Simulation summary

Task: estimate the DFT-PBE result for Er6MnSi2S14 in #143.
Answer: enthalpy of formation -1.87 eV per atom

Task: estimate the PET-MAD-S 1.6 (machine-learned potential) result for VReIrPt in #25.
Answer: lowest optical phonon frequency at Γ (imaginary shown as negative) 93.02 cm⁻¹

Task: estimate the PET-MAD-S 1.6 (machine-learned potential) result for BaPd2PGe in P4mm.
Answer: cell volume per atom 20.3 A^3/atom

Task: estimate the GLLB-SC result for a two-dimensional (2D) nanosheet of WMoSe4 (uniaxially strained by +1.5% along a shortest lattice vector).
Answer: directionally averaged hole effective mass (harmonic mean) 0.514 m0